[HSE06] MgZnGa4N4 in P-3m1: total magnetic moment per atom = 0.00 μB per atom
[r2SCAN] Li2NiAsH in P4/mmm, tetragonal: theoretical electronic band gap = 0.00 eV
[r2SCAN] Li2CuIn in F-43m, cubic: ρ = 5.15 g/cm^3, energy above the lowest-energy combination of other phases = 31 meV per atom, E_coh = 2.60 eV atom⁻¹, DOS at E_F = 0.31 per eV per atom
[r2SCAN] AsPSe3 in R3, gap: HSE06, wavelength: 589, thickness: 50: theoretical E_P at the smallest direct gap = 0.43 eV
[r2SCAN+rVV10] BaHgS2 in Pmc21: ρ = 6.01 g/cm^3, energy above the lowest-energy combination of other phases = -24 meV per atom, E_coh = 3.68 eV atom⁻¹; vs experiment: density = 5.92 g/cm³ (measured density)
[PBEsol] CsMg4SnSb2 in P4/mmm, tetragonal: resistivity of a square wire of width 8 nm at 300 K = 95.6 uOhm cm
[anisotropic Eliashberg theory in PBEsol] Ca2GaAlSi2 in Imm2, orthorhombic: critical temperature within the anisotropic Migdal–Eliashberg formalism = 6.6 K
[r2SCAN] Li2BeF4 in Pnma, orthorhombic: high-frequency relative permittivity = 1.92
[r2SCAN] Pt2ZnIn2Sn in P-4m2, tetragonal: ΔH_f = -0.54 eV atom⁻¹
[r2SCAN, for the best-conducting or the mean polarisation] BaPtAs in P63/mmc, hexagonal: ħω_p of the lowest plasmon (most conductive polarisation or polarisation average) = 3.01 eV
[r2SCAN] NbCo2P3 in P-6m2, hexagonal: total magnetic moment per atom = 0.00 μB per atom
[HSE06] NH4VO3 in Pbcm, orthorhombic: theoretical electronic band gap = 4.70 eV
[r2SCAN] K2HfO3 in Cmc21: high-frequency relative permittivity = 2.89
[r2SCAN] KInO2 in R-3m: r2SCAN high-frequency relative permittivity = 3.60
[the learned potential PET-MAD, at its own relaxed structure and not DFT's] LiAl2Te4 in R-3m, rhombohedral: volume V after geometry optimisation with a machine-learned force field = 30.66 Å³ per atom, E_f (MLIP energies, MLIP-relaxed geometries) = -0.583 eV atom⁻¹, formation energy with respect to competing phases, with relaxations and energies from the same ML interatomic potential = 125 meV per atom
[G0W0@r2SCAN (with r2SCAN's spin-orbit coupling added)] CaCd2TeO6 in P21/c, monoclinic: theoretical E_g^dir (G0W0+SOC) = 3.86 eV, theoretical energy difference between the lowest direct and fundamental quasiparticle gaps (G₀W₀ including spin–orbit coupling) = 0.00 eV